Computed values

crystal	symmetry	method	mean atomic volume [Å^3/atom]
CaCu3PdZn2	Fmm2	N12	15.1